DFT results

| crystal | space group | method | result |
|---|---|---|---|
| Ti<sub>3</sub>Ni<sub>3</sub>Pd | P6<sub>3</sub>/m, #176 | r2SCAN meta-GGA | mean Bader charge (Ti) 1.32 e; mean Bader charge (Ni) -0.74 e; mean Bader charge (Pd) -1.73 e |
| HfZrAuN | Cmcm | r2SCAN meta-GGA | mean Bader charge (Hf) 1.80 e; mean Bader charge (Zr) 1.53 e; mean Bader charge (Au) -1.33 e; mean Bader charge (N) -2.00 e |
| YGa<sub>6</sub>Al | P4/mmm, #123 | r2SCAN meta-GGA | mean Bader charge (Y) 1.51 e; mean Bader charge (Ga) -0.38 e; mean Bader charge (Al) 0.80 e |
| La<sub>2</sub>Ni<sub>4</sub>GaSb<sub>3</sub> | P-4m2, #115 | r2SCAN meta-GGA | mean Bader charge (La) 1.52 e; mean Bader charge (Ni) -0.44 e; mean Bader charge (Ga) -0.02 e; mean Bader charge (Sb) -0.42 e |